Relaxed structures from a DFT study of these cases:
- the reaction Mg* + THF(g) → Mg(THF)* at a top Mg atom (originally bonded to 5 F) on MgF2(110)
- the reaction Mg(THF)* + 2 F* → Mg vacancy + MgF2(THF)(g) at a top Mg atom (originally bonded to 5 F) on MgF2(110)
- the reaction Mg* + 2 F* → Mg vacancy + MgF2(g) at a top Mg atom (originally bonded to 5 F) on MgF2(110)
- the reaction Mg* + 2 F* + THF(g) → Mg vacancy + MgF2(THF)(g) at a top Mg atom (originally bonded to 5 F) on MgF2(110)
- the vacancy left by removing a top Mg atom (originally bonded to 5 F) and 2 F on MgF2(110)
- the etch reaction MgF2(s) + THF(g) → MgF2(THF)(g) of bulk MgF2 (P42/mnm)
- a top Mg atom (originally bonded to 5 F) carrying 1 THF on MgF2(110)

They can include metastable forms and reference structures, such as a clean host or a free molecule. Learned potentials proposed many of the starting structures, and made any amorphous part.

A slab (C4F96H8Mg48O), relaxed in r2SCAN+rVV10 with the first 40 atoms held:
157
Lattice="13.0206 0 0 6.5103 12.1487 0 0 0 30" pbc="T T F"
F 0.002 -0.001 6
F 6.512 -0.001 6
F 6.512 3.036 6
F 13.023 3.036 6
F 6.512 6.074 6
F 13.022 6.073 6
F 6.512 9.111 6
F 13.022 9.111 6
Mg 6.51 1.518 7.135
Mg 13.02 1.518 7.135
Mg 6.51 4.555 7.135
Mg 13.02 4.555 7.135
Mg 6.51 7.592 7.135
Mg 13.02 7.592 7.135
Mg 6.51 10.629 7.135
Mg 13.02 10.629 7.135
F 2.028 1.517 7.167
F 4.482 1.518 7.162
F 8.538 1.517 7.167
F 10.992 1.518 7.162
F 4.481 4.555 7.162
F 8.538 4.554 7.167
F 10.992 4.554 7.162
F 15.048 4.555 7.167
F 4.481 7.592 7.163
F 8.538 7.591 7.167
F 10.992 7.591 7.162
F 15.048 7.592 7.167
F 8.538 10.629 7.167
F 10.992 10.629 7.162
F 15.048 10.629 7.167
F 17.503 10.629 7.162
Mg 3.255 -0.001 7.346
Mg 9.765 -0.001 7.346
Mg 3.255 3.036 7.346
Mg 9.765 3.036 7.346
Mg 3.255 6.074 7.346
Mg 9.765 6.073 7.346
Mg 9.765 9.11 7.346
Mg 16.275 9.111 7.346
F -0.001 -0.001 8.548
F 6.51 3.036 8.549
F 13.02 3.035 8.55
F 6.51 6.073 8.549
F 6.51 -0.001 8.55
F 13.019 6.074 8.551
F 6.511 9.111 8.55
F 13.021 9.11 8.551
F 3.252 0.016 9.26
F 3.252 3.037 9.276
F 9.761 3.035 9.257
F 3.254 6.058 9.261
F 9.762 6.074 9.258
F 9.763 9.107 9.255
F 16.273 9.112 9.255
F 16.274 12.146 9.258
F 5.214 1.516 10.543
F 7.808 1.514 10.532
Mg 9.763 1.516 10.528
F 11.718 1.515 10.523
Mg 6.507 3.035 10.526
Mg 13.017 3.038 10.529
F 5.215 4.555 10.542
F 7.808 4.557 10.533
Mg 9.764 4.555 10.528
F 11.717 4.557 10.521
Mg 6.507 6.075 10.527
Mg 13.018 6.074 10.534
F 5.213 7.596 10.525
F 7.809 7.592 10.535
Mg 9.765 7.591 10.53
F 11.719 7.595 10.529
F 14.317 7.593 10.536
Mg 16.276 7.59 10.517
Mg 6.51 9.111 10.534
Mg 13.02 9.109 10.535
F 7.806 10.628 10.532
Mg 9.765 10.629 10.511
F 11.723 10.625 10.526
F 14.319 10.628 10.535
Mg 16.275 10.628 10.529
F 18.23 10.625 10.525
Mg 13.017 12.145 10.531
Mg 19.528 12.146 10.526
F 1.292 1.518 10.553
Mg 3.254 1.535 10.576
Mg 3.254 4.54 10.577
F 14.314 4.556 10.551
F 9.767 3.035 11.804
F 3.268 6.099 11.794
F 9.77 6.073 11.807
F 9.763 9.112 11.801
F 16.279 9.111 11.803
F 9.775 12.12 11.786
F 16.278 12.146 11.806
F 3.264 3.039 11.876
F 6.534 3.035 12.507
F 12.962 3.04 12.507
F 6.517 6.087 12.513
F 12.981 6.088 12.517
F 6.505 9.11 12.524
F 13.015 9.113 12.525
F 13.032 12.134 12.518
F 19.488 12.127 12.51
Mg 9.758 3.035 13.711
Mg 9.771 6.073 13.717
Mg 16.269 6.075 13.697
Mg 9.759 9.111 13.71
Mg 16.272 9.11 13.713
Mg 9.769 12.145 13.683
Mg 16.27 12.146 13.715
F 1.999 1.475 13.785
F 15.017 4.602 13.808
F 4.494 1.481 13.859
Mg 6.498 1.513 13.903
F 8.532 1.514 13.902
F 10.984 1.515 13.918
Mg 13.011 1.517 13.881
Mg 3.229 3.037 13.894
F 10.987 4.548 13.929
F 4.491 4.583 13.878
Mg 6.507 4.558 13.886
F 8.536 4.559 13.892
Mg 13.024 4.556 13.924
F 4.479 7.596 13.917
Mg 6.506 7.589 13.939
F 8.535 7.588 13.909
F 10.987 7.597 13.915
Mg 13.017 7.591 13.937
F 15.043 7.598 13.903
Mg 6.509 10.63 13.933
F 8.536 10.628 13.901
F 10.99 10.623 13.912
Mg 13.016 10.63 13.94
F 15.045 10.629 13.911
F 17.499 10.63 13.925
F 6.523 3.04 15.048
F 0.027 0.017 15.064
F 6.502 0.011 15.08
F 13.059 3.02 15.051
F 6.503 6.054 15.069
F 13.012 6.07 15.075
F 6.515 9.111 15.078
F 13.02 9.112 15.081
O 3.154 3.007 15.957
H 1.876 1.38 16.107
H 4.862 4.127 16.285
H 4.075 0.497 16.781
C 2.501 1.988 16.755
C 4.126 3.584 16.869
H 5.669 2.107 17.217
C 3.66 1.273 17.432
H 1.852 2.496 17.474
H 3.583 4.268 17.528
C 4.706 2.393 17.636
H 3.354 0.796 18.363
H 4.845 2.641 18.688

A slab (C4F96H8Mg48O), relaxed in r2SCAN+rVV10 with the first 40 atoms held:
157
Lattice="13.0206 0 0 6.5103 12.1487 0 0 0 30" pbc="T T F"
F 0.002 -0.001 6
F 6.512 -0.001 6
F 6.512 3.036 6
F 13.023 3.036 6
F 6.512 6.074 6
F 13.022 6.073 6
F 6.512 9.111 6
F 13.022 9.111 6
Mg 6.51 1.518 7.135
Mg 13.02 1.518 7.135
Mg 6.51 4.555 7.135
Mg 13.02 4.555 7.135
Mg 6.51 7.592 7.135
Mg 13.02 7.592 7.135
Mg 6.51 10.629 7.135
Mg 13.02 10.629 7.135
F 2.028 1.517 7.167
F 4.482 1.518 7.162
F 8.538 1.517 7.167
F 10.992 1.518 7.162
F 4.481 4.555 7.162
F 8.538 4.554 7.167
F 10.992 4.554 7.162
F 15.048 4.555 7.167
F 4.481 7.592 7.163
F 8.538 7.591 7.167
F 10.992 7.591 7.162
F 15.048 7.592 7.167
F 8.538 10.629 7.167
F 10.992 10.629 7.162
F 15.048 10.629 7.167
F 17.503 10.629 7.162
Mg 3.255 -0.001 7.346
Mg 9.765 -0.001 7.346
Mg 3.255 3.036 7.346
Mg 9.765 3.036 7.346
Mg 3.255 6.074 7.346
Mg 9.765 6.073 7.346
Mg 9.765 9.11 7.346
Mg 16.275 9.111 7.346
F 6.507 0 8.55
F 6.507 6.073 8.55
F 6.506 3.036 8.55
F 13.017 3.036 8.553
F 13.015 6.073 8.551
F 6.506 9.11 8.55
F 13.016 9.111 8.551
F 19.526 12.147 8.551
F 3.262 0.012 9.257
F 9.773 -0.001 9.259
F 3.264 3.036 9.271
F 9.772 3.037 9.258
F 3.262 6.06 9.258
F 9.773 6.073 9.259
F 9.773 9.104 9.254
F 16.283 9.117 9.255
F 1.298 1.517 10.537
F 7.815 1.515 10.521
Mg 9.77 1.518 10.53
F 11.724 1.516 10.541
Mg 6.516 3.036 10.529
Mg 13.025 3.036 10.539
F 7.815 4.557 10.521
Mg 9.769 4.554 10.53
F 11.723 4.556 10.541
F 14.319 4.555 10.537
Mg 6.515 6.075 10.531
Mg 13.025 6.073 10.535
F 5.215 7.594 10.538
F 7.813 7.594 10.523
Mg 9.768 7.59 10.531
F 11.723 7.593 10.542
F 14.319 7.597 10.522
Mg 16.276 7.594 10.511
Mg 6.512 9.11 10.535
Mg 13.023 9.111 10.535
F 7.809 10.624 10.521
Mg 9.766 10.626 10.51
F 11.725 10.627 10.538
F 14.324 10.627 10.523
Mg 16.278 10.631 10.53
F 18.234 10.628 10.542
Mg 6.515 12.147 10.535
Mg 13.025 12.146 10.531
Mg 3.257 1.531 10.567
F 5.219 1.517 10.556
Mg 3.258 4.541 10.567
F 5.219 4.555 10.556
F 9.761 0 11.809
F 9.761 3.036 11.808
F 9.761 6.072 11.809
F 16.262 6.101 11.781
F 9.761 9.109 11.802
F 16.271 9.112 11.802
F 9.751 12.12 11.78
F 3.241 3.036 11.861
F 6.577 3.036 12.51
F 13.011 3.036 12.524
F 6.561 6.09 12.518
F 13.021 6.084 12.522
F 6.525 9.107 12.524
F 13.035 9.115 12.525
F 6.51 12.136 12.522
F 13.071 12.131 12.518
Mg 9.778 0.001 13.718
Mg 9.779 3.036 13.717
Mg 9.778 6.071 13.719
Mg 16.277 6.08 13.675
Mg 9.768 9.107 13.711
Mg 16.278 9.114 13.711
Mg 9.766 12.14 13.675
F 4.519 1.47 13.77
F 4.519 4.602 13.768
F 2.029 1.479 13.877
Mg 6.515 1.517 13.899
F 8.549 1.519 13.932
F 11.004 1.518 13.905
Mg 13.042 1.517 13.931
Mg 3.28 3.035 13.858
Mg 6.515 4.555 13.898
F 8.549 4.554 13.933
F 11.004 4.554 13.906
Mg 13.043 4.555 13.931
F 15.05 4.593 13.877
F 4.487 7.597 13.896
Mg 6.515 7.586 13.939
F 8.546 7.584 13.934
F 10.999 7.594 13.899
Mg 13.027 7.594 13.935
F 15.052 7.601 13.912
Mg 6.516 10.627 13.935
F 8.542 10.62 13.912
F 10.997 10.624 13.896
Mg 13.025 10.635 13.939
F 15.056 10.636 13.933
F 17.509 10.627 13.899
F 6.48 0.018 15.079
F 6.481 3.036 15.059
F 13.04 3.036 15.077
F 6.478 6.054 15.079
F 13.016 6.075 15.079
F 6.507 9.107 15.079
F 13.018 9.115 15.079
F 19.527 12.145 15.079
O 3.462 3.036 15.893
H 3.87 1.033 16.124
H 3.919 5.029 16.116
C 3.635 4.186 16.747
C 3.619 1.888 16.752
H 2.681 4.393 17.24
H 2.668 1.708 17.262
H 5.697 1.889 17.311
H 5.699 4.187 17.373
C 4.751 2.256 17.704
C 4.744 3.801 17.723
H 4.589 1.822 18.69
H 4.545 4.207 18.715

A slab (C4F96H8Mg48O), relaxed in r2SCAN+rVV10 with the first 40 atoms held:
157
Lattice="13.0206 0 0 6.5103 12.1487 0 0 0 30" pbc="T T F"
F 0.002 -0.001 6
F 6.512 -0.001 6
F 6.512 3.036 6
F 13.023 3.036 6
F 6.512 6.074 6
F 13.022 6.073 6
F 6.512 9.111 6
F 13.022 9.111 6
Mg 6.51 1.518 7.135
Mg 13.02 1.518 7.135
Mg 6.51 4.555 7.135
Mg 13.02 4.555 7.135
Mg 6.51 7.592 7.135
Mg 13.02 7.592 7.135
Mg 6.51 10.629 7.135
Mg 13.02 10.629 7.135
F 2.028 1.517 7.167
F 4.482 1.518 7.162
F 8.538 1.517 7.167
F 10.992 1.518 7.162
F 4.481 4.555 7.162
F 8.538 4.554 7.167
F 10.992 4.554 7.162
F 15.048 4.555 7.167
F 4.481 7.592 7.163
F 8.538 7.591 7.167
F 10.992 7.591 7.162
F 15.048 7.592 7.167
F 8.538 10.629 7.167
F 10.992 10.629 7.162
F 15.048 10.629 7.167
F 17.503 10.629 7.162
Mg 3.255 -0.001 7.346
Mg 9.765 -0.001 7.346
Mg 3.255 3.036 7.346
Mg 9.765 3.036 7.346
Mg 3.255 6.074 7.346
Mg 9.765 6.073 7.346
Mg 9.765 9.11 7.346
Mg 16.275 9.111 7.346
F -0.001 -0.001 8.55
F 13.02 6.073 8.55
F 6.509 3.037 8.553
F 13.02 3.036 8.55
F 6.51 6.074 8.551
F 6.51 9.111 8.551
F 13.02 9.11 8.55
F 13.02 12.147 8.551
F 3.252 0.012 9.258
F 9.763 -0.001 9.258
F 3.251 3.036 9.271
F 9.763 3.036 9.259
F 3.253 6.06 9.258
F 9.763 6.073 9.259
F 9.763 9.105 9.255
F 16.274 9.117 9.255
F 5.214 1.517 10.542
F 7.809 1.516 10.535
Mg 9.763 1.518 10.53
F 11.718 1.516 10.526
Mg 6.507 3.036 10.537
Mg 13.017 3.037 10.529
F 5.214 4.555 10.543
F 7.809 4.557 10.535
Mg 9.763 4.554 10.53
F 11.718 4.557 10.525
Mg 6.508 6.074 10.534
Mg 13.018 6.075 10.53
F 5.213 7.596 10.527
F 7.809 7.593 10.536
Mg 9.764 7.589 10.531
F 11.719 7.594 10.528
F 14.317 7.595 10.533
Mg 16.276 7.594 10.512
Mg 6.509 9.111 10.534
Mg 13.019 9.111 10.534
F 7.806 10.627 10.533
Mg 9.765 10.627 10.512
F 11.723 10.625 10.528
F 14.319 10.628 10.536
Mg 16.274 10.631 10.531
F 18.229 10.628 10.528
Mg 6.508 12.146 10.53
Mg 13.018 12.147 10.535
F 1.292 1.518 10.55
Mg 3.254 1.53 10.566
Mg 3.254 4.541 10.568
F 14.313 4.555 10.551
F 9.769 0.001 11.81
F 9.767 3.036 11.808
F 9.769 6.071 11.81
F 16.282 6.101 11.783
F 9.767 9.109 11.802
F 16.278 9.112 11.801
F 9.77 12.12 11.784
F 3.264 3.035 11.858
F 6.533 3.035 12.52
F 12.965 3.036 12.512
F 6.524 6.087 12.52
F 12.981 6.088 12.516
F 6.504 9.113 12.524
F 13.013 9.108 12.524
F 13.032 12.135 12.521
F 19.493 12.134 12.517
Mg 9.761 0.002 13.719
Mg 9.753 3.037 13.717
Mg 9.763 6.071 13.719
Mg 16.271 6.08 13.68
Mg 9.763 9.107 13.711
Mg 16.273 9.113 13.71
Mg 9.761 12.141 13.681
F 2.002 1.475 13.799
F 4.493 4.596 13.847
F 15.022 4.598 13.792
F 4.492 1.474 13.856
Mg 6.496 1.516 13.93
F 8.533 1.516 13.911
F 10.988 1.524 13.928
Mg 13.022 1.518 13.901
Mg 3.252 3.035 13.853
F 10.989 4.549 13.929
Mg 6.497 4.556 13.925
F 8.533 4.558 13.91
Mg 13.024 4.555 13.901
F 4.478 7.599 13.91
Mg 6.506 7.593 13.936
F 8.536 7.591 13.91
F 10.989 7.588 13.923
Mg 13.019 7.589 13.936
F 15.044 7.599 13.898
Mg 6.507 10.633 13.937
F 8.533 10.622 13.9
F 10.988 10.621 13.911
Mg 13.017 10.629 13.935
F 15.047 10.629 13.907
F 17.499 10.633 13.923
F 0.015 0.015 15.075
F 6.5 3.038 15.07
F 13.082 3.037 15.063
F 6.5 6.073 15.08
F 13.039 6.059 15.075
F 6.51 9.113 15.079
F 13.021 9.108 15.078
F 13.019 12.146 15.08
O 3.19 3.051 15.9
H 3.575 5.02 16.306
H 3.299 1.056 16.352
H 1.675 1.79 16.544
H 14.88 4.52 16.512
C 2.747 1.932 16.7
C 2.904 4.239 16.671
C 3.092 2.311 18.137
C 3.194 3.853 18.119
H 4.044 1.871 18.431
H 4.195 4.171 18.406
H 2.326 1.953 18.823
H 2.481 4.324 18.793

A molecule (C4F2H8MgO), relaxed in r2SCAN+rVV10:
16
C4F2H8MgO
Mg -1.796 -1.831 0.61
F -0.958 -3.329 0.177
F -3.247 -0.852 0.875
O -0.325 -0.489 0.67
C -0.515 0.946 0.659
C 0.165 1.407 -0.627
C 1.202 0.297 -0.936
C 1.022 -0.717 0.192
H -1.588 1.122 0.711
H -0.026 1.354 1.548
H -0.561 1.487 -1.435
H 0.628 2.384 -0.498
H 2.222 0.676 -0.962
H 0.994 -0.164 -1.901
H 1.707 -0.529 1.023
H 1.077 -1.763 -0.104
